First-principles data

When IrBr₂F₂ in Cmmm is calculated with optB86b-vdW, the D_calc is 7.20 g cm⁻³, the energy above the convex hull of competing phases is -57 meV per atom and the total density of states (TDOS) at EF is 0.54 per eV per atom.